Computed values

* SrMg2N2 (P-3m1): DD-RSH-CAM with spin-orbit coupling theoretical band-gap energy 3.3 eV
* Ac7 Co1 N2 (P-3m1): r²SCAN calculated density 8.29 g/cm^3, energy above the lowest-energy combination of other phases 46 meV atom⁻¹, atomisation energy per atom 4.38 eV/atom, D(EF) 0.46 per eV per atom